Sn4Sb3 (R-3m), start: r²SCAN / G0W0 from r²SCAN / lifetime of electrons at 2 eV by G0W0 10.7 fs / inelastic mean free path of electrons at 2 eV by G0W0 14.8 nm / lifetime of holes at 2 eV by G0W0 8.1 fs / inelastic mean free path of holes at 2 eV by G0W0 7.4 nm / inelastic mean free path of electrons at 5 eV by G0W0 2.8 nm
rhombohedral ordered ScSe0.75S0.25 (R-3m), spin-orbit: if heavy / isotropic Eliashberg theory in r²SCAN / superconducting temperature by isotropic Eliashberg theory 2.8 K
Pd2CuSn (P4/mmm) / r²SCAN, from the optical spectrum / plasma energy of the free electrons 6.47 eV
rhombohedral calcium imide (CaNH) (R3m) / vdW-DF3-opt2 / formation energy -0.89 eV per atom
CaBeAlSiAs (P3m1) / DFT (r2SCAN) / shear modulus 48 GPa / Young's modulus 117 GPa
orthorhombic ordered SnTe0.2S0.8 (Cmc21), temperature: 600, bands: hse06, carriers: holes, doping: 19 / strained cells' stresses (r²SCAN) / longitudinal modulus, as AMSET was given it 40 GPa
monoclinic Ga2OF4(111) surface (Cc) / DFT-PBEsol / surface energy 0.69 J/m²
orthorhombic Mo2C8O2NCl2F2 (Amm2) / r²SCAN+rVV10 / computed band gap 0.00 eV
orthorhombic Sn3Te2Se (Pnma) / AMSET without the carriers' screening of phonons (r²SCAN's bands fitted to HSE06's, with spin-orbit coupling) / Seebeck coefficient with 10¹⁹ electrons per cm³ at 900 K by AMSET -353 μV/K / rate at which polar phonons scatter electrons in the pure crystal at 900 K 109.9 per ps / share of polar phonons in the pure crystal's scattering of electrons at 900 K 84 %
triclinic ZnTaNbO6 (P1) / hybrid DFT (HSE06) / computed band gap 5.19 eV
trigonal SbTe (P-3m1) / rev-vdW-DF2 / formation energy -0.10 eV per atom
CaO2 (I4/mmm) / r²SCAN+rVV10 / net magnetic moment 0.00 μB per atom